Calculated properties

Formula	Symmetry	Theory	Result	experiment
Ni14ZnSi	No. 139	r²SCAN	ρ_calc 8.94 g/cm3; ΔE vs. competing phases 25 meV atom⁻¹; cohesive energy (E_coh) 4.57 eV atom⁻¹; total DOS at the Fermi energy 1.05 per eV per atom	-
ZrNbSe4	P2/m	rev-vdW-DF2	ρ_calc 5.98 g/cm3; ΔE vs. competing phases 44 meV atom⁻¹; total DOS at the Fermi energy 0.43 per eV per atom	-
Mg7Zn16BiAs16	No. 12	B3LYP	ρ_calc 5.28 g/cm3; ΔE vs. competing phases 89 meV atom⁻¹	-
Cs3ScV2O8	No. 164	r2SCAN+rVV10	ρ_calc 4.51 g/cm3; ΔE vs. competing phases -12 meV atom⁻¹; cohesive energy (E_coh) 5.60 eV atom⁻¹	-
CaZr3N4	No. 221	r²SCAN	ρ_calc 6.19 g/cm3; ΔE vs. competing phases 63 meV atom⁻¹; cohesive energy (E_coh) 6.59 eV atom⁻¹; total DOS at the Fermi energy 0.20 per eV per atom	-
perovskite SmInO3	-	HSE	ρ_calc 7.81 g/cm3; ΔE vs. competing phases 34 meV atom⁻¹	-
Bi2In4O9	Pbam	r²SCAN	ρ_calc 7.29 g/cm3; ΔE vs. competing phases 68 meV atom⁻¹; cohesive energy (E_coh) 4.24 eV atom⁻¹	-
Pd5Cd2Tl	No. 139	r²SCAN	ρ_calc 11.93 g/cm3; ΔE vs. competing phases 6 meV atom⁻¹; cohesive energy (E_coh) 3.44 eV atom⁻¹; total DOS at the Fermi energy 0.30 per eV per atom	-
TiN	-	optB86b-vdW	ρ_calc 5.45 g/cm3; ΔE vs. competing phases -77 meV atom⁻¹; total DOS at the Fermi energy 0.42 per eV per atom	density 5.43 g/cm³ (theoretical density)
Ir5Pd	Cmmm	r²SCAN	ρ_calc 20.66 g/cm3; ΔE vs. competing phases 90 meV atom⁻¹; cohesive energy (E_coh) 6.50 eV atom⁻¹; total DOS at the Fermi energy 1.09 per eV per atom	-
ZnAlAsS	R3m	r2SCAN+rVV10	ρ_calc 3.93 g/cm3; ΔE vs. competing phases 4 meV atom⁻¹; cohesive energy (E_coh) 3.68 eV atom⁻¹	-
KCuO	No. 139	r²SCAN	ρ_calc 3.36 g/cm3; ΔE vs. competing phases -60 meV atom⁻¹; cohesive energy (E_coh) 3.62 eV atom⁻¹	KCuO (KAgO type, I-4m2): density 3.32 g/cm³ (X-ray density)
Sr2NiMoO6	No. 87	r2SCAN+U+rVV10	ρ_calc 5.86 g/cm3; ΔE vs. competing phases -32 meV atom⁻¹	-
Eu2In3Al	No. 156	r²SCAN	ρ_calc 6.95 g/cm3; ΔE vs. competing phases 22 meV atom⁻¹; cohesive energy (E_coh) 3.10 eV atom⁻¹; total DOS at the Fermi energy 0.19 per eV per atom	-
MnCo5Ga4	No. 123	r²SCAN	ρ_calc 8.92 g/cm3; ΔE vs. competing phases 13 meV atom⁻¹; cohesive energy (E_coh) 4.02 eV atom⁻¹; total DOS at the Fermi energy 0.35 per eV per atom	-
La2Cu9In3	No. 58	r²SCAN	ρ_calc 8.37 g/cm3; ΔE vs. competing phases 22 meV atom⁻¹; cohesive energy (E_coh) 3.82 eV atom⁻¹; total DOS at the Fermi energy 0.34 per eV per atom	-